DFT results

At the r2SCAN+rVV10 level, Ca5O4(OH)2 (space group #164) shows a formation energy of -2.79 eV/atom.
At the r2SCAN with HSE06 band edges level, the point defect Al_Si in orthorhombic Ba2SiO4 (under the most favorable growth conditions for the defect) (remark: further charges may be stable) shows a formation energy with Fermi level in mid gap of -0.87 eV.